First-principles data

We ran DD-PBE0 on HSE06 geometries on the Ga–In complex (Ga_Si–In_Si) in Si (charge -1, spin 1/2, about C3v symmetry, nucleus: Si with 3 Si at 2.33 to 2.34 Å and 1 In at 2.52 Å, 4.2 Å from the atom with the most spin, mean of 3 alike) (remark: the isotropic part lacks core polarization) and found that its A_iso(²⁹Si) is -5.98 MHz and its anisotropic part b of the silicon-29 hyperfine interaction (where A∥ = a + 2b) is -3.33 MHz.